Formula & Symmetry & Case & Functional & Remark & Result \\
\hline
amorphous GaZnO_x (Ga/Zn = 5/1) & - & O atom (neighbours Ga at 1.87 Å (which has 4 O), Ga at 1.88 Å (4 O), Ga at 1.89 Å (4 O); 2.96 Å from the defect) at an O vacancy holding one H (charge 0; as H on metal; the missing O was bonded to 2 Ga and 1 Zn; nearest metals Ga at 1.8 Å, Zn at 2.0 Å, Ga at 2.2 Å, Ga at 2.6 Å and Ga at 2.8 Å) & r2SCAN & a learned potential made the glass; this form is never the stable one in HSE06 & net s spin on the atom (in its PAW sphere) 0.010 electrons; net p spin on the atom (in its PAW sphere) 0.033 electrons \\
Ti2N & P42/mnm & O migration by the interstitial mechanism, at the highest saddle for diffusion in three dimensions, O next to 6 Ti, host N displaced off the lattice sites & r2SCAN & rough, from a coarse k-mesh & relaxation volume 7.4 Å³ \\
zinc blende aluminium arsenide & - & substitutional Co impurity at the Al site, in its lowest form at each charge & r2SCAN & not checked against measurements & transition level above valence band (0/-1) 0.30 eV; pressure coefficient of the transition level's height above the valence band (0/-1) 14 meV/GPa; pressure coefficient of the transition level's depth below the conduction band (0/-1) -34 meV/GPa \\
amorphous Hf0.5Zr0.5O2 on amorphous SiO2 & - & model's 8 O atoms bonded to three Zr in the amorphous Hf0.5Zr0.5O2 in a stack & PBEsol on HSE06 geometries & atoms' shifts narrowly missed their lab check; one small model of the interface & mean initial-state O 1s binding-energy shift (relative to the mean line inside the amorphous Hf0.5Zr0.5O2) -0.13 eV; lowest initial-state O 1s binding-energy shift (relative to the mean line inside the amorphous Hf0.5Zr0.5O2) -0.32 eV; highest initial-state O 1s binding-energy shift (relative to the mean line inside the amorphous Hf0.5Zr0.5O2) 0.28 eV \\
the reaction Ti(CH3NCH2)(N(CH3)2)Cl2* → Ti(N(CH3)2)Cl2* + CH3NCH2* on Al-terminated γ-TiAl(110) & - & - & r²SCAN+rVV10//rev-vdW-DF2 & this method puts whole depositions too far uphill; the slab's lower magnetic state isn't used & reaction energy (each species adsorbed separately) 0.15 eV \\
Ti-alloyed polar Pca2₁ ZrO$_2$ with Ti on 12.5% of cation sites & - & (111) film at +2% biaxial strain, one quasi-random Zr28Ti4O64 cell & LDA & not checked against measurements & lattice constant a 5.254 Å; lattice constant b 4.999 Å; lattice constant c 5.030 Å \\
OH⁻-induced splitting of Ge(SiH$_3$)$_2$(OH)-SiH$_3$ (SiGe model cluster) at its Ge–Si bond under aqueous conditions & - & 3 further explicit waters, etchant at 1 mol/L, direct path with no adduct & ωB97M-V/SMD//B3LYP-D4 & this method missed its lab check; no saddle was found, so a constrained structure stands in for it & Gibbs energy of the first transition state relative to the separated reactants (Ge-O forms, Ge-Si breaks and H transfer, 25 °C) 87.3 kJ/mol \\
monoclinic gallium sesquioxide & - & substitutional Mg impurity at the Ga site, charge 0, spin 1/2, on the Ga site with 6 O at a mean 2.00 Å, about C1 symmetry, nucleus: Mg with 6 O at 1.98 to 2.15 Å, part of the defect, 2.15 Å from the atom with the most spin & PBEsol on HSE06 geometries & the isotropic part lacks core polarization & isotropic ²⁵Mg hyperfine coupling a 1.80 MHz; axial ²⁵Mg hyperfine coupling b (A∥ = a + 2b) -0.13 MHz \\
pseudomorphic Al on Pd(111) & - & - & rev-vdW-DF2 & the same calculation in r2SCAN+rVV10 missed its lab check on wetting & energy per atom to add monolayer 1 from the unstrained bulk metal (negative if it wets) -1.04 eV; energy per atom to add monolayer 2 from the unstrained bulk metal -0.13 eV; energy per atom to add monolayer 3 from the unstrained bulk metal 0.06 eV; change in surface energy from the first monolayer, against the bulk metal -2.52 J/m²; binding energy per atom of the first monolayer against free atoms (positive if bound) 4.39 eV; energy per atom to bury the first monolayer under the substrate's top layer -0.82 eV \\
germanium-I & - & complex of substitutional B and H at an interstitial site, at the measured lattice, charge 0, atom: B with 1 H at 1.31 Å and 3 Ge at 2.12 to 2.13 Å, part of the defect & PBEsol ΔSCF on r²SCAN geometries & such values missed their lab check, which had only other elements; one k-point can split like atoms by about 0.3 eV; less sure, as charge may have moved towards the hole & core-level B 1s binding-energy shift (relative to B on Ge's site at charge -1) 0.25 eV \\
the aqueous cleavage of the In-O bond of In(OH)2(H2O)-OGa(OH)2(H2O) (a cluster model of an oxide of In, Ga, Zn or Sn, such as IGZO or ITO) by H3PO4 & - & 3 further explicit waters, etchant at 1 mol/L, a path on which the metal first binds the new group & LC-ωPBE-D3(BJ)/SMD//B3LYP-D4 & this method missed its lab check; includes the metal's uptake of water; the metal may hold too few waters; forms with a further bridge, which can be much lower, were left out & Gibbs energy of the reactant complex relative to the separated reactants (25 °C) -81.3 kJ/mol; Gibbs energy of the first transition state relative to the separated reactants (In-O forms, 25 °C) -47.5 kJ/mol; Gibbs energy of the first intermediate relative to the separated reactants (with the bond whole and a new group other than water on the metal, 25 °C) -65.8 kJ/mol; Gibbs energy of the second transition state relative to the separated reactants (2 H transfers, 25 °C) -64.6 kJ/mol; Gibbs energy of the second intermediate relative to the separated reactants (with the bond whole and a new group other than water on the metal, 25 °C) -92.7 kJ/mol; Gibbs energy of the third transition state relative to the separated reactants (In-O breaks, 25 °C) -48.0 kJ/mol \\
Al$_3$Ni & Pnma & (011) top surface, current in that plane and perpendicular to [100], single crystal with fully diffuse surfaces & r²SCAN + a Boltzmann size-effect model & not checked against measurements; its bulk resistivity comes from a calculation that missed its lab check & square-wire resistivity at 295 K (5 nm wide) 36.5 μΩ cm; square-wire resistivity at 295 K (10 nm wide) 24.9 μΩ cm; square-wire resistivity at 295 K (20 nm wide) 18.9 μΩ cm \\
HfSi(210) slab (bulk axes b < c < a) with a layer of I adatoms on its Si-terminated surface & - & 1.07 nm² cell & harmonic free energies on r²SCAN+rVV10//rev-vdW-DF2 & not checked against measurements; rough, and ignores reactions & equilibrium coverage (200 °C, under 10 Pa of I2) 6.5 per nm²; equilibrium coverage (300 °C, under 10 Pa of I2) 6.5 per nm²; equilibrium coverage (400 °C, under 10 Pa of I2) 6.5 per nm² \\
clean (0001) facet of Ru & - & reaction MoCl5 → MoCl4* + Cl* at a full inhibitor layer of (dimethylamino)trimethylsilane (bound by SiMe3(NMe2) → SiC5H14N* + ½ H2; 1.9 per nm²), less one molecule per cell,, 1.57 nm² cell, gas at 10 Pa & transition-state theory on r²SCAN+rVV10 & not checked against measurements; with estimated vibrations & Arrhenius activation energy of the reaction from the adsorbed state (400 °C) 0.71 eV; log10 of the prefactor of the reaction from the adsorbed state in s⁻¹ (400 °C) 13.2; log10 of the rate constant of the reaction from the adsorbed state in s⁻¹ (400 °C) 7.9; log10 of the forward rate per site in s⁻¹, ignoring the reverse reaction (400 °C) 4.1 \\
the gas-phase reaction cyclo[CH(CH3)CH2CH2CH2CH2] → cyclo[C(CH3)CH2CH2CH2CH] + H2 & - & - & optB88-vdW//PBE0-D3(BJ) & not checked against measurements & reaction enthalpy at 298 K 88.5 kJ/mol \\
the reaction CH3C(CH2)CH2* → tmm* + H* on Ru/Si-terminated CsCl-type RuSi(110) & - & tmm: trimethylenemethane & rev-vdW-DF2 & - & C-H distance in the transition state (breaking bond) 1.57 Å; magnitude of the transition state's imaginary frequency (rigid slab) 767 cm-1; net Bader charge on the adsorbate in the transition state -0.77 e; zero-point correction to the forward barrier -0.13 eV \\
4H-carborundum & - & Mn at an interstitial site, 4H polytype, charge +1 & r2SCAN & - & on-site force constant of Mn (softest direction) 21.9 eV/Å²; on-site force constant of Mn (intermediate direction) 31.4 eV/Å²; on-site force constant of Mn (stiffest direction) 31.4 eV/Å² \\
initially bare β-Si$_3$N$_4$(10-10) surface at an adsorbed Cl coverage of 6.0 nm⁻² & - & reaction Cl(g) → Cl(surface), 1.32 nm² cell & RPBE//r²SCAN+rVV10 & not checked against measurements; a rebuilt layer, which a real surface needn't reach & mean reaction energy (from zero up to this coverage) -3.12 eV \\
B-Nb2O5 & C2/c & As on O's site, on the 8f site with 2 Nb neighbours at a mean 1.94 Å & HSE06 & a lower state may be missing; an unsure finite-size correction; the host's gap is unsure; not checked against measurements & transition level above valence band (+5/+3) 3.15 eV; transition level below conduction band (+5/+3) 1.02 eV \\
amorphous-phase InGaZnO$_4$ & - & In atom (bonded to 5 O and 1 H; to 6 O without the defect; 2.35 Å from the defect) at an O vacancy holding one H (charge -1; as H on metal; the missing O was bonded to 3 In and 1 Ga; nearest metals Ga at 1.5 Å, Zn at 1.9 Å, Ga at 2.2 Å, Zn at 3.2 Å and Ga at 3.3 Å) & LAK on r²SCAN geometries & such values missed their lab check, which had only other elements; a learned potential made the glass; metals trap two of the electrons, and in HSE06 such forms are almost never as stable as charge +1 & quadrupole coupling C_Q of ¹¹⁵In -183 MHz \\
wurtzite GaN doped with 16.7% Sc on the cation sites & - & stress-free, one quasi-random Ga40Sc8N48 cell & LDA & - & lattice constant a 3.208 Å; lattice constant c 5.156 Å \\
Ge vacancy (V_Ge) near the interface of a coherent Si$_{0.75}$Ge$_{0.25}$ film on Si(001) & - & 2.1 Å into the Si0.75Ge0.25 from interface 1, at a site bonded to 4 Si & HSE06 & one site in one model; one charge is only metastable; a nearby site is lower; a lower state of another sort isn't counted; this method missed its lab check & transition level above valence band of Si (+1/0) 0.11 eV; transition level below conduction band of Si (+1/0) 1.02 eV \\
otherwise hydrogen-terminated Si(110) surface & - & band of the antisymmetric deformation of GeH3 bonded to Si (2 modes per cell) at the reacting site before the step GeH3* → GeH* + H2(g) (at two bonded surface atoms (Si-GeH3 and Si-H)), 1.3 nm² cell & r²SCAN+rVV10 & - & harmonic wavenumber (intensity-weighted mean) 878 cm-1; harmonic wavenumber with D in place of H 624 cm-1 \\
In$_3$AlAs$_4$ & P-43m & substitutional Sn impurity at the Al site, an ordered alloy, in the growth that favours it most, with chemical potentials relative to the elements of -0.18 eV for Sn and -1.22 eV for Al & r²SCAN+rVV10 with HSE06 band edges + a hydrogenic model with r²SCAN's band mass & not checked against measurements & formation energy with Fermi level at valence band top (charge 0) 0.35 eV \\
Ga(acac)3 adsorbed on bare Cu(111) & - & coverage 0.67 per nm², intact & r²SCAN+rVV10 & - & deformation energy of the surface 0.08 eV; deformation energy of the adsorbate 0.59 eV; interaction energy of the deformed adsorbate and surface -1.91 eV; nonlocal dispersion term of the adsorption energy -1.20 eV \\
bulk MgF2 & P42/mnm & etch reaction MgF2(s) + HI(g) → MgFI(g) + HF(g) & RPBE//r²SCAN+rVV10 & only r2SCAN+rVV10 has a lab check's verdict & overall reaction energy per atom removed 2.79 eV \\
TiO$_2$ in the α-PbO$_2$ structure with 1 Ti replaced by Ce in a cell of 8 formula units & - & stress-free & LDA & the same calculation in r2SCAN+rVV10 missed its lab check; the α-PbO2-type cell is partly reconstructed; these methods wrongly put other TiO2 phases below rutile; the α-PbO2-type cell's phonons weren't tested & energy relative to the rutile phase -76.2 meV per formula unit \\
amorphous HfF4 & - & reaction Hf(CH3)* + F* + Al(CH3)3(g) → Hf(CH3)2* + AlF(CH3)2(g) at a top Hf atom (originally bonded to 6 F), 1.39 nm² cell & rev-vdW-DF2//r²SCAN+rVV10 & not checked against measurements; one site of one small amorphous model & reaction energy of the ligand's uptake 0.22 eV \\
splitting of chemisorbed MoOBr into adsorbed MoBr and an oxygen adatom on Si-terminated Mo$_3$Si(110) & - & - & harmonic transition-state theory on rev-vdW-DF2 & this method missed its lab check on barriers & log10 of the forward rate constant in s⁻¹ (200 °C) 3.9; log10 of the forward rate constant in s⁻¹ (300 °C) 5.5; log10 of the forward rate constant in s⁻¹ (400 °C) 6.6; log10 of the backward rate constant in s⁻¹ (300 °C, per site at unit coverages) 8.1 \\
rhombohedral yttrium oxide fluoride & R-3m & substitutional C impurity at the Y site & r2SCAN & - & Bader charge of the C atom (defect charge +1) 2.33 e; Bader charge of the C atom (defect charge -1) 1.11 e; Bader charge of the C atom (defect charge -2) 0.49 e; Bader charge of the C atom (defect charge -3) -0.07 e \\
2H-aluminium nitride & - & complex of a substitutional Si impurity at the Al site and a substitutional Si impurity at the Al site, in its lowest form at each charge & HSE06 & not checked against measurements & lowest principal value of the elastic dipole (positive if it expands the crystal) (charge 0) -4.7 eV; middle principal value of the elastic dipole (positive if it expands the crystal) (charge 0) -0.7 eV; highest principal value of the elastic dipole (positive if it expands the crystal) (charge 0) 7.5 eV \\
RhF$_4$ adsorbate on Rh(111) & - & - & optB88-vdW//rev-vdW-DF2 & the same calculation in rev-vdW-DF2 missed its lab check on binding energies & harmonic free energy of adsorption at 10 Pa (200 °C) -2.75 eV; harmonic free energy of adsorption at 10 Pa (300 °C) -2.48 eV; harmonic free energy of adsorption at 10 Pa (400 °C) -2.21 eV \\